DFT results

zinc-blende gallium(III) arsenide, arsenic–tellurium defect pair (As(Ga)–Te(As)), charge 0, spin 1/2, about C3v symmetry, nucleus: As with 4 Ga at 2.45 to 2.46 Å, 6.15 Å from the atom with the most spin, mean of 6 alike by r2SCAN on HSE06 geometries (remark: rough, as it's sensitive to the k-mesh) => ⁷⁵As NQCC 5.85 MHz